An O atom (bonded to 1 In and 2 Ga; 3.91 Å from the defect) at an O vacancy with one H 5.5 Å away (charge +1; as H on metal; the missing O was bonded to 1 In and 2 Ga; the metals nearest to the vacant site are Ga at 1.8 Å, Ga at 2.1 Å, In at 2.3 Å, Ga at 2.8 Å and Ga at 3.3 Å) in amorphous In-Ga-Zn-O (In:Ga:Zn = 2:3:1) was studied in DFT-r2SCAN (remark: such values missed their lab check; a learned potential made the glass), where its quadrupole coupling C_Q of ¹⁷O equals 6.05 MHz and its field-gradient asymmetry η equals 0.83. the inward H diffusion step at the RuAl(110) surface terminated by Al and Ru (adsorbed hydrogen at 10.5 atoms/nm² (8 per cell), the least strongly bound atom going from its preferred site ≤2.15 Å deep on to the preferred site 2.15–4.3 Å deep, co-adsorbates left on the surface, classical hopping without tunneling) was studied in RPBE + harmonic transition-state theory on rescaled rev-vdW-DF2 geometries and vibrations (remark: not checked against measurements), where its log10 of the rate constant in s⁻¹ (200 °C) equals 11.9, its log10 of the rate constant in s⁻¹ (300 °C) equals 12.2 and its log10 of the rate constant in s⁻¹ (400 °C) equals 12.3. Within r2SCAN+rVV10, the etch step *AlF2 + *O + HF(g) + HF(g) → *AlF2-F + *O-H + HF(g) (HF splitting its H-F bond over AlF2 and O, with a second HF as the proton's relay) on fluorinated α-Al2O3(0001), with 5.1 terminal F and 5.1 bridging F per nm² (1.37 nm² cell) (remark: other bonds change too; the product isn't quite the equation's) is found to have a zero-point correction to the reaction energy (from the separated reactants to the separated products) of 0.12 eV. Within LDA on r2SCAN+rVV10 geometries, a freestanding (001)-oriented monoclinic HfO₂ (P21/c) thin film with a thickness of 6 cation layers (2×1 cell with bare faces: 1 Y substituted for Hf, 1 H_i, 53 Å² cell, dopant layer = 2nd cation layer from the surface) (remark: the same calculation in r2SCAN+rVV10 missed its lab check; includes a move of the H to the surface) is found to have a segregation energy from the film's middle (negative if favorable) of -0.958 eV per Y.